Simulation summary

compound	space group	case	measured	method	remark	surface energy [J/m2]
W2Mo3	C2/m	(100) surface, 6.4 Å film	-	PET-MAD-S 1.6 (machine-learned potential)	-	3.36
SrHg	Pm-3m	(110) surface, 11.4 Å film	-	PBEsol	doubtful: it includes the strain energy of another functional's geometry	0.58
HfTi2N3	P-3m1	(10-10) slab, d_slab = 10.6 Å	-	BLYP	doubtful: it includes the strain energy of another functional's geometry	2.20
indium monobismuthide	F-43m	(110) slab, d_slab = 11.8 Å	-	optB88-vdW	doubtful: it includes the strain energy of another functional's geometry	0.36
monoclinic GaAlO3	C2/m	(001) surface, 22.2 Å film	-	PBEsol	-	1.32
AgCrTe2	P-3m1	(11-20) slab, d_slab = 4.2 Å	-	AM05	doubtful: it includes the strain energy of another functional's geometry	0.30
RbO	Immm	(100) slab, d_slab = 6.2 Å	-	PBEsol	-	0.44
RuCoGeSi	P21	(100) surface, 9.2 Å film	-	PBEsol	-	2.20
NbW2Mo3	Amm2	(010) slab, d_slab = 6.8 Å	-	PBEsol	doubtful: it includes the strain energy of another functional's geometry	3.42
Cd3SeTe2	P3m1	(11-20) surface, 8.9 Å film	-	PBE	doubtful: it includes the strain energy of another functional's geometry	0.16
GaAl2As3	Imm2	(100) slab, d_slab = 12.1 Å	-	PET-OMat-S (machine-learned potential)	-	0.67
Pd2GeSi	P2_1/m	(001) slab, d_slab = 18.9 Å	-	PBE	-	1.10
hexagonal lanthanum trichloride	-	(0001) slab, d_slab = 6.6 Å	-	r²SCAN	-	0.45
zincite (zinc monoxide)	-	(10-10) slab, d_slab = 14.2 Å	-	PET-MAD-S 1.6 (machine-learned potential)	-	1.11
cadmium monosulfide	P6_3/mmc	(10-10) slab, d_slab = 13.2 Å	-	LDA	-	0.69
ZrWSi	Ima2	(010) surface, 6.2 Å film	-	MACE-MPA-0 (machine-learned potential)	-	2.57
LaMn2Si2	I4/mmm	(101) slab, d_slab = 7.4 Å	-	PET-OMat-S (machine-learned potential)	-	1.53
Pd	Fm-3m	(001) surface, 17.6 Å film	Pd (fcc, Fm-3m): mean surface energy = 2.1 J/m²	PET-OMat-S (machine-learned potential)	-	1.48
GdNiSi	P4/nmm	(100) slab, d_slab = 10.1 Å	-	PBEsol	-	1.51
BaSrCuO2Br	R3m	(11-20) slab, d_slab = 8.2 Å	-	revTPSS	doubtful: it includes the strain energy of another functional's geometry	0.52
rhombohedral Sb	R-3m	(0001) surface, 14.7 Å film	-	PBE+D4	doubtful: it includes the strain energy of another functional's geometry	0.39
LaPd2Ge2	I4/mmm	(100) slab, d_slab = 4.4 Å	-	PBE	-	1.07
alpha-cristobalite GeO2	P41212	(001) surface, 9.0 Å film	-	PET-MAD-S 1.6 (machine-learned potential)	-	1.66
η-AuSn4	Ccce	(001) surface, 13.3 Å film	-	PBE	-	0.45